Calculated properties

Task: estimate the r2SCAN+rVV10 result for amorphous hafnium titanium lanthanum silicon oxide (Ti/(Hf+Ti+La+Si) = 0.35, La/(Hf+Ti+La+Si) = 0.18, Si/(Hf+Ti+La+Si) = 0.05) (remark: a learned potential made the glass).
Answer: harmonic heat capacity (100 K) 0.151 J/(g K), harmonic heat capacity (150 K) 0.228 J/(g K), harmonic heat capacity (200 K) 0.288 J/(g K), harmonic heat capacity (250 K) 0.333 J/(g K), harmonic heat capacity (300 K) 0.366 J/(g K) and harmonic heat capacity (400 K) 0.409 J/(g K)